Computed values

amorphous InGaZnO4 quenched at 270 K/ps, O atom (bonded to 2 In, 1 Ga and 1 Zn; 2.52 Å from the defect) at interstitial H (charge -1; as H on metal; nearest metals Zn at 1.6 Å, In at 1.8 Å, Ga at 2.5 Å, Zn at 3.0 Å and In at 3.2 Å) by r2SCAN meta-GGA (remark: such values missed their lab check; a learned potential made the glass; usually not the lowest form at this charge) => C_Q(¹⁷O) -2.25 MHz, asymmetry ηQ of the quadrupole coupling tensor 0.56
osmium (P63/mmc, no. 194), P on Os's site at the I2 stacking fault on (0001) by PBEsol on r2SCAN geometries (remark: not checked against measurements; the reference site may not be converged; a lower structure may be missing) => segregation energy at the site closest to the fault plane (negative = bound) -0.516 eV
one W atom on free-standing monolayer 1H-WSe2 with a vacancy of one W and all its six Se neighbours by RPBE on r2SCAN+rVV10 geometries (remark: the same calculation in r2SCAN+rVV10 missed its lab check; the empty opening is metastable) => adsorption energy at the most stable site, relative to the isolated atom (positive = bound) 8.37 eV, saddle-point energy for passing through, measured from the free-atom limit -7.41 eV, energy of the lowest-energy site referenced to the adatom on the pristine sheet -7.78 eV, energy relative to an adatom on the pristine sheet at the transition state for passing through -6.82 eV
second intermediate in the aqueous cleavage of the Si-O bond of Si(CH3)2(OH)-OSi(OH)3 (a cluster model of a low-k organosilicate) by water, 3 further explicit waters, in pure water, associative path; at this point: adduct by ωB97M-V/SMD//B3LYP-D4 => WBI of the Si–O bond to the leaving group 0.50, IAO atomic charge at the Si centre 1.68 e, IAO partial charge of the leaving oxygen atom -1.04 e
free-standing defect-free graphene with one W adatom, at 2% biaxial tensile strain, where it lands by r2SCAN+rVV10 => W Bader charge 0.40 e, Hirshfeld atomic spin moment, W 4.98 μ_B, N↑ − N↓ 6 μ_B, closest W–C distance 2.38 Å
V (Im-3m), O trapped at a vacancy by r2SCAN+rVV10 on rescaled r2SCAN geometries (remark: not checked against measurements; run without spin, though r2SCAN would give the crystal moments) => log₁₀ cv for 50% O trapping at 100 °C (cv in vacancies per host atom) -5.5, log₁₀ cv for 50% O trapping at 400 °C (cv in vacancies per host atom) -3.2, log₁₀ cv for 50% O trapping at 800 °C (cv in vacancies per host atom) -2.1
a shorted capacitor of wurtzite Al0.67Sc0.33N (0001) between Al-ended RhAl(001) electrodes, 8 cation planes thick, ordered alloy with zigzag chains of the rarer cation, CsCl-type RhAl strained to fit the film, abrupt single-domain model by TASK on r2SCAN+rVV10 geometries (remark: the same calculation in HSE06 missed its lab check; the electrode is strained by up to 5.3%) => n-type Schottky barrier with polarisation pointing away from the interface 0.67 eV, EC − EF at the interface that the polarisation points towards 1.95 eV, Φp (P pointing away from the interface) 3.40 eV, hole Schottky barrier height with polarization pointing toward the interface 2.13 eV
cobalt metal (P63/mmc, no. 194), cleavage through a sheet of interstitial H in the (0001) plane, 4.78 H per nm² or 1 per 4 primitive cells of the plane, neutral cell, cut between atomic planes 1.98 Å apart by r2SCAN on rescaled PBEsol geometries (remark: not checked against measurements) => change in rigid work of separation per H atom relative to the pure crystal -0.69 eV, critical cleavage stress σc for rigid separation, estimated at the PBEsol peak-stress opening 32.4 GPa, estimated change in peak cohesive stress (σ_max − σ_max,pure)/σ_max,pure at the PBEsol peak-traction opening -6.7 %
MoOBr adsorbate on the silicon-terminated (112) face of tetragonal-phase MoSi2 by optB88-vdW//rev-vdW-DF2 (remark: the same calculation in rev-vdW-DF2 missed its lab check) => adsorption energy E_ads (negative = bound) -5.66 eV, ΔE_form (ref. Mo(s), HBr(g), H2O(g), H2(g)) -2.56 eV
β-gallium sesquioxide, Zn substitutional on Ga (Zn_Ga), charge +1, spin 1, on the Ga site with 4 O at a mean 1.84 Å, about Cs symmetry, nucleus: Ga with 6 O at 1.93 to 2.09 Å, 3.36 Å from the atom with the most spin, mean of 2 alike by DD-PBE0 on HSE06 geometries => e²qQ/h for ⁶⁹Ga -15.5 MHz, Voronoi spin population of the atom -0.002 electrons
ferroelectric LiNbO3 (R3c), P on Nb's site by HSE06 hybrid DFT (remark: the host's gap is unsure) => trap level Et − Ev (4+/2+) 1.79 eV, trap depth Ec − Et (4+/2+) 3.44 eV, trap level Et − Ev (2+/0) 1.90 eV, trap depth Ec − Et (2+/0) 3.33 eV
*CHCCHCCCHCHO + *O → *CHCCHCCCHCO + *OH on Ru(10-11) by rev-vdW-DF2 (remark: not checked against measurements) => reaction energy for separately adsorbed reactants and products -0.02 eV
amorphous In-Ga-Zn oxide (In:Ga:Zn = 1:1:4), O atom (neighbours Zn at 1.95 Å (which has 4 O), In at 2.11 Å (5 O), In at 2.18 Å (5 O), Zn at 2.21 Å (5 O); 2.82 Å from the defect) at an O vacancy (charge +2; the missing O was bonded to 1 In and 3 Zn; nearest metals Zn at 2.4 Å, Zn at 2.4 Å, Zn at 2.4 Å, In at 2.6 Å and Zn at 3.1 Å) by LAK with a full core hole on r2SCAN geometries (remark: such values missed their lab check; a learned potential made the glass; includes a lasting rearrangement of the glass) => shift in the O K-edge absorption threshold with respect to the same atom without the defect -0.60 eV, O K-edge absorption centroid shift relative to the same atom without the defect 0.02 eV
low quartz (silicon(IV) oxide), As-Mg pair (As_Si–Mg_Si), charge 0, spin 1/2, about C1 symmetry, nucleus: Si with 4 O at 1.61 to 1.63 Å, 3.77 Å from the atom with the most spin by DD-PBE0 on HSE06 geometries (remark: HSE06, which gave the structure, may spread the hole too far) => Voronoi spin population of the atom 0.000 electrons
polar Pca2₁ HfO2 with cation-site fractions of 12.5% Al and 12.5% Nb, stress-free, one quasi-random Hf24Al4Nb4O64 cell, lowest unconstrained path found for polarization reversal in 32 formula units by DFT (PBEsol) (remark: not checked against measurements; the path passes a structure below both polar states; the saddle is unconfirmed) => polarization switching barrier 17.2 meV per formula unit
hydrogenated silicon nitride glass (SiN:H, H atomic fraction 20%) represented by Si44N62H26, reaction Si-H + H2 → Si-H + H2 of one molecule with one Si-H bond, at one 1.45 Å bond picked as typical, with the attacked Si bonded to 1 H and 3 N, and the leaving H to 1 Si, with the molecule beside it, before it reacts by r2SCAN+rVV10 (remark: the glass is a bond-switching model) => distance between the attacked Si and the leaving H 1.46 Å, interatomic distance from the attacked Si center to the attacking H of the reacting molecule 3.39 Å, distance between the attacking H of the molecule and the transferred H 0.74 Å, H···H separation (leaving atom to transferred atom) 2.46 Å
BPSG with an atomic ratio B:P:Si = 3:2:14 (modeled as Si28B6P4O75), reaction Si-O + HF → Si-F + H-O of one molecule with one Si-O bond, at one 1.61 Å bond picked as typical, with the attacked Si bonded to 4 O, and the leaving O to 2 Si at an angle of 137° to the bond by r2SCAN+rVV10 (remark: this method missed its lab check on reaction energies; the glass is a bond-switching model) => reaction energy ΔE referenced to the isolated molecule and the bare glass, negative if favorable -0.20 eV
Bi_Ti in a-Ti42C17N41, mean over sites by RPBE on r2SCAN geometries (remark: not checked against measurements; a learned potential made the glass; sites were chosen for an easy hop of the host's atom) => vacancy exchange barrier with a neighboring Ti vacancy 0.72 eV
TiSi2 (Fddd), 0.2 at.% excess Si, with a the shortest axis and c the longest by PBEsol + transition-state theory with r2SCAN vibrations (remark: the same calculation in r2SCAN missed its lab check on diffusion in compounds; leaves out a mechanism that could be faster; a lower path may exist) => diffusion activation energy Q of Si along [010] for net transport, not tracer diffusion, at 300 °C 1.89 eV, log10 of the mass-transport (non-tracer) diffusion coefficient of Si along the b axis in cm²/s at 100 °C -28.3, log10 of the mass-transport (non-tracer) diffusion coefficient of Si along the b axis in cm²/s at 300 °C -19.4, log10 of the mass-transport (non-tracer) diffusion coefficient of Si along the b axis in cm²/s at 400 °C -16.9
diamond cubic elemental silicon, H interstitial defect (H_i), charge 0, spin 1/2, about D3d symmetry, nucleus: Si with 4 Si at 2.36 Å, 6.64 Å from the atom with the most spin, mean of 2 alike by r2SCAN on HSE06 geometries (remark: this charge is never the stable one; probably depends on the cell's size; the isotropic part lacks core polarization) => isotropic part of the ²⁹Si hyperfine tensor -7.43 MHz, ²⁹Si anisotropic hyperfine parameter b (with A∥ = a + 2b) -0.04 MHz
Cu2O(100) with 5.6 bridging OH per nm² (a model of copper's native oxide), reaction Ru(EtCp)(NC4H4) → C11H12NRu* + H* (by C-H scission; Ru(EtCp)(NC4H4) = (ethylcyclopentadienyl)(pyrrolyl)ruthenium), 1.43 nm² cell, gas at 10 Pa by transition-state theory on optB88-vdW//r2SCAN+rVV10 (remark: r2SCAN+rVV10 missed its lab check on sticking probabilities; a by-product's leaving isn't counted; the product can fall back, so it assumes a further step that takes 1 s; with estimated vibrations) => log10 of the net turnover frequency in s⁻¹ at 150 °C, neglecting competing reactions -8.5, log10 of the net turnover frequency in s⁻¹ at 250 °C, neglecting competing reactions -9.6, log10 of the net turnover frequency in s⁻¹ at 350 °C, neglecting competing reactions -10.3, log10 of the net turnover frequency in s⁻¹ at 450 °C, neglecting competing reactions -10.9
aqueous cleavage of the Si-O bond of SiF3-OSi(CH3)3 (a cluster model of a silylated oxide or low-k film) by water (helped by H3PO4), 3 further explicit waters, etchant at 1 mol/L, associative path by ωB97M-V/C-PCM//B3LYP-D4 (remark: this method missed its lab check) => ΔG(TS4) vs. separated reactants (Si–O cleavage, 25 °C) 72.9 kJ mol⁻¹, Gibbs free energy of the product complex relative to the separated reactants at 25 °C 32.9 kJ mol⁻¹
Σ11(441)/(-2-25)[1-10] asymmetric tilt GB in fcc Cu by DFT (PBEsol) (remark: the same calculation in r2SCAN missed its lab check; a lower structure may exist; may depend on the cell's size) => excess energy of the grain boundary per unit area 0.758 J/m²
bare Mo(110), surface Mo atom (bonded to H and 10 Mo, and to 3 C of the adsorbate; 0.2 Å above the adsorbate-free surface's top heavy atom) beside reacted Mo(C6H6)2 (split into C12H11Mo (on Mo) and H (on Mo)), coverage 0.89 per nm² by RPBE ΔSCF on r2SCAN+rVV10 geometries (remark: its lab check passed, but had no case like this; other products may be lower) => Mo 3d5/2 core-level binding energy relative to EF (calibrated against one experimental peak) 227.93 eV, Mo 3d5/2 BE shift from the substrate signal 0.03 eV